Simulation summary

compound  space group  theory  remark  result
Co2Cu3Ni3  Pm  hybrid DFT (HSE06)  doubtful: the cell isn't fully relaxed  density of states N(E) averaged over approximately E_F ± 0.2 eV 0.266 states/eV per atom; spin polarization near E_F -17.52 %; maximum atom-resolved spin moment 2.362 μB
Cd3Cu2Mn3  No. 71  DFT (LDA)  -  density of states N(E) averaged over approximately E_F ± 0.2 eV 0.782 states/eV per atom; spin polarization near E_F -53.84 %; maximum atom-resolved spin moment 3.656 μB
Hf4CN  No. 65  WC  -  density of states N(E) averaged over approximately E_F ± 0.2 eV 0.485 states/eV per atom
Au5In2Sn  I4/mmm  DFT (PBEsol)  doubtful  density of states N(E) averaged over approximately E_F ± 0.2 eV 0.279 states/eV per atom